First-principles data

CaNiGe (Pnma, orthorhombic) / r²SCAN / net moment 0.00 μB per atom
Nb₅B₂HSe (I4/mcm, tetragonal) / r²SCAN / volume 12.8 Å³ per atom
dhcp La (P63/mmc) / r²SCAN / energy of formation 0.00 eV per atom
LuCuMg₃S₅ (Cmcm, orthorhombic) / r²SCAN / energy of formation -1.56 eV per atom
Be₂W₃P₄N₁₂ (Cmcm, orthorhombic) / HSE06 / calculated band gap 3.18 eV
BaZrSeS₂ (P4/mbm, tetragonal) / DD-r2SCANH with spin-orbit coupling / calculated band gap 1.38 eV
LaAlN2 (I-42d) / HSE06 / calculated least direct gap 3.39 eV / calculated band gap with spin-orbit coupling 3.17 eV
calcium oxalate (CaC₂O₄) (Pmna, orthorhombic) / HSE06 / calculated least direct gap 4.99 eV
Bi₂B₃Br₃ (I4/mcm, tetragonal), (103)-oriented surface / r2SCAN+rVV10 (remark: perhaps lowered by a distortion) / surface energy 0.19 J/m²
ordered Ge₀.₁₂₅Si₀.₈₇₅C (F4̄3m, cubic) / r²SCAN / calculated band gap 1.78 eV
LuYMg₂O₄F₂ (R3m, rhombohedral) / HSE06+D3 / energy of formation -3.49 eV per atom
Mg₂Ti₃Pd₁₇Au₆ (P4/mmm, tetragonal) / r²SCAN / shear modulus 62 GPa / Young's modulus 165 GPa
YNb₂Pd₉ (I4/mmm, tetragonal) / r²SCAN / bulk modulus 178 GPa
FeInV₂O₈ (C2/m, monoclinic) / harmonic phonons (r2SCAN+U, with PBEsol+U's Born charges) / lowest optical phonon at Γ (negative if imaginary) by r2SCAN+U 128 cm⁻¹ / highest phonon at Γ without the LO shift by r2SCAN+U 932 cm⁻¹ / lowest phonon among the waves that double the cell (negative if imaginary) by r2SCAN+U 71 cm⁻¹ / most imaginary phonon (negative, or 0 if there is none) by r2SCAN+U 0 cm⁻¹ / top of the phonon spectrum by r2SCAN+U 1000 cm⁻¹ / mean phonon frequency by r2SCAN+U 398 cm⁻¹
Pd₄AgHg₃ (Cmmm, orthorhombic) / r²SCAN (remark: −0.97 eV on another face) / adsorption energy of S by r2SCAN -0.66 eV
BiCuCl₄ (P2₁/c, monoclinic) / HSE06 / calculated least direct gap 3.19 eV / calculated band gap with spin-orbit coupling 2.26 eV